r2SCAN+rVV10 gives rocksalt Al$_{0.67}$Sc$_{0.33}$N co-doped with 8.33% Be on the cation sublattice and 8.33% O on the anion sublattice (zero pressure, one Al$_{28}$Sc$_{16}$Be$_4$N$_{44}$O$_4$ SQS) a cell volume per cation of 18.67 Å^3.

ωB97M-V//ωB97X-D3(BJ) predicts that gaseous FeH2(CO)2 (name: dicarbonyldihydridoiron) has a Fe 3d character of the orbital vacated on vertical ionization of 84 %, an O 2p character of the orbital vacated on vertical ionization of 8 %, a C 2p character of the orbital vacated on vertical ionization of 7 % and a root-mean-square radius of the orbital emptied on vertical ionisation of 1.2 Å.

DD-PBE0 gives interstitial N$_2$ in amorphous In-Ga-O (In:Ga = 2:1) (site next to a void, relaxing at q = 0 to an N$_2$ molecule with no N–metal bonds, Fermi level at the CBM, referenced to gas-phase N$_2$) (remark: a learned potential made the glass; not checked against measurements; without dispersion; one site in one model) a formation energy in charge state 0 of 1.41 eV.

HSE06-D3(BJ)//r2SCAN+rVV10 predicts that the ligand transfer F* + SiCl2(CH3)2 → Cl* + SiFCl(CH3)2, which hands Cl to a top Hf atom (originally bonded to 6 F) on amorphous form of HfF$_4$ (1.39 nm² supercell) (remark: r2SCAN+rVV10 missed its lab check on barriers; one site of one small amorphous model) has an E$_a$ from the adsorbed state of 0.67 eV, a relative energy of the transition state, with the separated reactants as zero of -0.13 eV, a transition-state energy relative to the adsorbed products of 0.85 eV and an overall activation barrier including product desorption (maximum energy increase from any state to a subsequent one) of 0.70 eV.